Formula; Space group; System; Method; Remark; Result
Al3NPAs; No. 156; -0.5% biaxial strain in the (11-20) plane; DFT-r2SCAN; without LO-TO splitting; highest-frequency Γ mode without LO–TO splitting 700 cm-1
Rb2CP2; No. 12; -; PET-OMat-S (machine-learned potential); -; ΔHf -0.18 eV/atom